Simulation summary

With r²SCAN, we obtain for Sc6Si2AsSe3 in C2/m an imaginary dielectric function ε2 (interband only) at 0.5 eV of 1.0, an imaginary dielectric function ε2 (interband only) at 0.75 eV of 4.6, an imaginary dielectric function ε2 (interband only) at 1 eV of 9.4, an imaginary dielectric function ε2 (interband only) at 1.25 eV of 13, an imaginary dielectric function ε2 (interband only) at 1.5 eV of 14 and an imaginary dielectric function ε2 (interband only) at 2 eV of 13. Calculations on ScRh2Al in P4/mmm with r²SCAN yield an imaginary dielectric function ε2 (interband only) at 0.5 eV of 65, an imaginary dielectric function ε2 (interband only) at 0.75 eV of 60, an imaginary dielectric function ε2 (interband only) at 1 eV of 39, an imaginary dielectric function ε2 (interband only) at 1.25 eV of 25, an imaginary dielectric function ε2 (interband only) at 1.5 eV of 20 and an imaginary dielectric function ε2 (interband only) at 2 eV of 17. Calculations on Ca3Ni6PtC2 in R-3m with r²SCAN yield an imaginary dielectric function ε2 (interband only) at 0.5 eV of 66, an imaginary dielectric function ε2 (interband only) at 0.75 eV of 43, an imaginary dielectric function ε2 (interband only) at 1 eV of 26, an imaginary dielectric function ε2 (interband only) at 1.25 eV of 27, an imaginary dielectric function ε2 (interband only) at 1.5 eV of 26 and an imaginary dielectric function ε2 (interband only) at 2 eV of 19. Calculations on LaMgIrZn2 in Imm2 with r²SCAN yield an imaginary dielectric function ε2 (interband only) at 3 eV of 13 and an imaginary dielectric function ε2 (interband only) at 5 eV of 5.8. Calculations on SrPt2AlSi in I-4m2 with r²SCAN yield an imaginary dielectric function ε2 (interband only) at 3 eV of 5.7 and an imaginary dielectric function ε2 (interband only) at 5 eV of 4.3. Calculations on BiSbTe in Pnma with r²SCAN+rVV10 yield an imaginary dielectric function ε2 (interband only) at 3 eV of 25 and an imaginary dielectric function ε2 (interband only) at 5 eV of 4.8. Calculations on BaSr2Al2Sn2 in Immm with r²SCAN yield an imaginary dielectric function ε2 (interband only) at 3 eV of 12 and an imaginary dielectric function ε2 (interband only) at 5 eV of 5.6. Calculations on Ti3V2Mo3 in Immm with r²SCAN yield an imaginary dielectric function ε2 (interband only) at 3 eV of 18 and an imaginary dielectric function ε2 (interband only) at 5 eV of 13. Calculations on BaSr2Zn3 in P4/mmm with r²SCAN yield an imaginary dielectric function ε2 (interband only) at 0.5 eV of 62, an imaginary dielectric function ε2 (interband only) at 0.75 eV of 46, an imaginary dielectric function ε2 (interband only) at 1 eV of 24, an imaginary dielectric function ε2 (interband only) at 1.25 eV of 14, an imaginary dielectric function ε2 (interband only) at 1.5 eV of 11 and an imaginary dielectric function ε2 (interband only) at 2 eV of 11. Calculations on SmRh2B2C in I4/mmm with r²SCAN yield an imaginary dielectric function ε2 (interband only) at 0.5 eV of 25, an imaginary dielectric function ε2 (interband only) at 0.75 eV of 27, an imaginary dielectric function ε2 (interband only) at 1 eV of 23, an imaginary dielectric function ε2 (interband only) at 1.25 eV of 21, an imaginary dielectric function ε2 (interband only) at 1.5 eV of 18 and an imaginary dielectric function ε2 (interband only) at 2 eV of 17. With r²SCAN, we obtain for ordered LaNi2Ga0.5Al0.5 in P-3m1 an imaginary dielectric function ε2 (interband only) at 3 eV of 11 and an imaginary dielectric function ε2 (interband only) at 5 eV of 6.9. With r²SCAN+U, we obtain for LaCr3Ti4O12 in Im-3 an imaginary dielectric function ε2 (interband only) at 0.5 eV of 4.4, an imaginary dielectric function ε2 (interband only) at 0.75 eV of 4.4, an imaginary dielectric function ε2 (interband only) at 1 eV of 1.2, an imaginary dielectric function ε2 (interband only) at 1.25 eV of 0.60, an imaginary dielectric function ε2 (interband only) at 1.5 eV of 0.92 and an imaginary dielectric function ε2 (interband only) at 2 eV of 2.1. With r²SCAN, we obtain for Ag3Au4Sn2 in P-1 an imaginary dielectric function ε2 (interband only) at 3 eV of 9.7 and an imaginary dielectric function ε2 (interband only) at 5 eV of 4.5. Calculations on MgHfAgIn in P4mm with r²SCAN yield an imaginary dielectric function ε2 (interband only) at 3 eV of 20 and an imaginary dielectric function ε2 (interband only) at 5 eV of 4.4. Calculations on LaPd4Ga6 in P-6m2 with r²SCAN yield an imaginary dielectric function ε2 (interband only) at 0.5 eV of 97, an imaginary dielectric function ε2 (interband only) at 0.75 eV of 75, an imaginary dielectric function ε2 (interband only) at 1 eV of 47, an imaginary dielectric function ε2 (interband only) at 1.25 eV of 35, an imaginary dielectric function ε2 (interband only) at 1.5 eV of 26 and an imaginary dielectric function ε2 (interband only) at 2 eV of 15. With r²SCAN+rVV10, we obtain for La2NiSb4 in P-4m2 an imaginary dielectric function ε2 (interband only) at 0.5 eV of 91, an imaginary dielectric function ε2 (interband only) at 0.75 eV of 39, an imaginary dielectric function ε2 (interband only) at 1 eV of 21, an imaginary dielectric function ε2 (interband only) at 1.25 eV of 17, an imaginary dielectric function ε2 (interband only) at 1.5 eV of 11 and an imaginary dielectric function ε2 (interband only) at 2 eV of 7.6.